According to r²SCAN, the V_Sb^{0} defect (site 1 of 4) in Ga3Al2AsSb4 (Imm2, #44) (simulation box of 50 atoms) has a mean radial displacement of the defect's first coordination shell (positive outward) of -0.167 Å and a maximum atomic displacement in the host lattice of 0.684 Å.

At the GGA-PBE level, a neutral P-on-N antisite in GaAlNP (Pmm2) (under -0.5% of biaxial strain in the (001) plane ({001} on the underlying tetragonal axes), 32-atom cell) shows a mean radial displacement of the defect's first coordination shell (positive outward) of 0.321 Å and a maximum atomic displacement in the host lattice of 0.377 Å.

At the r²SCAN level, the V_S^{0} defect (site 4 of 5) in Hf2Sn2S7Se (Cm, #8) (simulation box of 24 atoms) shows a mean radial displacement of the defect's first coordination shell (positive outward) of 0.229 Å and a maximum atomic displacement in the host lattice of 0.432 Å.

At the GGA-PBEsol level, the S_Sb^{0} defect in K2Sb2ZrS6 (P-3, #147) (simulation box of 33 atoms) shows a mean radial displacement of the defect's first coordination shell (positive outward) of -0.028 Å and a maximum atomic displacement in the host lattice of 0.254 Å.

According to GGA-PBEsol, the V_O^{0} defect in Zr3O (P6322, #182) (simulation box of 24 atoms) has a mean radial displacement of the defect's first coordination shell (positive outward) of 0.017 Å and a maximum atomic displacement in the host lattice of 0.038 Å.

At the r²SCAN level, a neutral Hf-on-Nb antisite in HfTaNbC3 (P3m1) (24-atom cell) shows a mean radial displacement of the defect's first coordination shell (positive outward) of 0.017 Å and a maximum atomic displacement in the host lattice of 0.025 Å.

According to GGA-PBE, a neutral Zn-on-Li antisite in Li6ZnCl8 (Fm-3m) (30-atom cell) has a mean radial displacement of the defect's first coordination shell (positive outward) of 0.117 Å and a maximum atomic displacement in the host lattice of 0.147 Å.

According to GGA-PBE, a neutral Pt vacancy in Pt2CuAl (P4/mmm) (32-atom cell) has a mean radial displacement of the defect's first coordination shell (positive outward) of -0.049 Å and a maximum atomic displacement in the host lattice of 0.066 Å.

According to GGA-PBEsol, the As_P^{0} defect (site 1 of 3) in Ga5AlP3As3 (P1, #1) (simulation box of 36 atoms) has a mean radial displacement of the defect's first coordination shell (positive outward) of 0.064 Å and a maximum atomic displacement in the host lattice of 0.069 Å.

According to GGA-PBE, the V_Ga^{0} defect in InGaAl2N4 (P-42m, #111) (simulation box of 32 atoms) has a mean radial displacement of the defect's first coordination shell (positive outward) of 0.280 Å and a maximum atomic displacement in the host lattice of 0.291 Å.

At the GGA-PBEsol level, the Al_Ru^{0} defect in C54 RuAl2 (simulation box of 24 atoms) shows a mean radial displacement of the defect's first coordination shell (positive outward) of 0.043 Å and a maximum atomic displacement in the host lattice of 0.056 Å.

According to GGA-PBEsol, the V_Si^{0} defect (site 4 of 4) in ordered Si0.5Ge0.375Sn0.125 (P3m1, #156) (simulation box of 32 atoms) has a mean radial displacement of the defect's first coordination shell (positive outward) of -0.168 Å and a maximum atomic displacement in the host lattice of 0.475 Å.

At the r²SCAN level, the V_P^{0} defect in α-Sr3P2O8 (simulation box of 52 atoms) shows a mean radial displacement of the defect's first coordination shell (positive outward) of -0.329 Å and a maximum atomic displacement in the host lattice of 1.734 Å.

At the PBE+D3(BJ) level, the V_Se^{0} defect (site 3 of 3) in SnGeSSe3 (P3m1, #156) (simulation box of 24 atoms) shows a mean radial displacement of the defect's first coordination shell (positive outward) of 0.141 Å and a maximum atomic displacement in the host lattice of 0.143 Å.

According to PBE+D3(BJ), a neutral Sn-on-Se antisite in TiSnS3Se (P3m1) (24-atom cell) has a mean radial displacement of the defect's first coordination shell (positive outward) of 0.066 Å and a maximum atomic displacement in the host lattice of 0.161 Å.

At the GGA-PBEsol level, the V_Pd^{0} defect (next to 3 Ag, 3 Pd and 5 Sn) in Pd2AgSn2 (P3m1, #156) (simulation box of 30 atoms) shows a mean radial displacement of the defect's first coordination shell (positive outward) of -0.080 Å and a maximum atomic displacement in the host lattice of 0.186 Å.

At the LDA level, the N_Al^{0} defect in wurtzite AlN (P63mc, #186) (simulation box of 36 atoms) shows a mean radial displacement of the defect's first coordination shell (positive outward) of 0.024 Å and a maximum atomic displacement in the host lattice of 0.209 Å.

According to GGA-PBEsol, the V_Sc^{0} defect in ScTaB4 (Pmmm, #47) (simulation box of 24 atoms) has a mean radial displacement of the defect's first coordination shell (positive outward) of -0.015 Å and a maximum atomic displacement in the host lattice of 0.030 Å.

According to GGA-PBEsol, the V_O^{0} defect (next to 1 Si and 2 Ti) in TiSiO4 (Cmmm, #65) (simulation box of 24 atoms) has a mean radial displacement of the defect's first coordination shell (positive outward) of 0.252 Å and a maximum atomic displacement in the host lattice of 0.318 Å.

According to r²SCAN, the V_P^{0} defect (site 6 of 6) in ordered Ta0.5Nb0.5P (Cm, #8) (simulation box of 36 atoms) has a mean radial displacement of the defect's first coordination shell (positive outward) of 0.017 Å and a maximum atomic displacement in the host lattice of 0.054 Å.

According to r2SCAN+D3(BJ), a neutral Se vacancy (site 3 of 8) in Hf4TiS2Se8 (P3m1) (45-atom cell) has a mean radial displacement of the defect's first coordination shell (positive outward) of 0.297 Å and a maximum atomic displacement in the host lattice of 0.319 Å.

At the GGA-PBEsol level, a neutral Mg vacancy in Mg4ZnO5 (I4/m) (40-atom cell) shows a mean radial displacement of the defect's first coordination shell (positive outward) of 0.145 Å and a maximum atomic displacement in the host lattice of 0.215 Å.

According to PBE+D3(BJ), the V_Bi^{0} defect in Bi2Te3 (R-3m, #166) (35-atom simulation cell, +1% equibiaxial strain parallel to (0001)) has a mean radial displacement of the defect's first coordination shell (positive outward) of -0.034 Å and a maximum atomic displacement in the host lattice of 0.142 Å.

At the GGA-PBEsol level, the V_Ge^{0} defect (site 2 of 2) in ordered GeS0.5Se0.5 (Cm, #8) (simulation box of 36 atoms) shows a mean radial displacement of the defect's first coordination shell (positive outward) of 0.083 Å and a maximum atomic displacement in the host lattice of 0.233 Å.